Formula; System; Theory; Remark; Defect segregation energy with respect to bulk MoSi2 (negative = bound) [eV]
diffusion of the Si vacancy along the coincidence interface of tetragonal MoSi2(110) with N-terminated TiN(111); matched at 4:9 surface cells, rotated by 0.1°, TiN strained by 0.9% and 0.6%; r²SCAN; "this method missed its lab check; an idealized interface"; -1.19